Computed values

## H3LiO5S (space group Pna21), (100) slab
DFT-r2SCAN results
ionization potential: 7.6 eV

## In3O6Sc (space group Ibca)
DFT-r2SCAN results
energy of formation: -2.3 eV per atom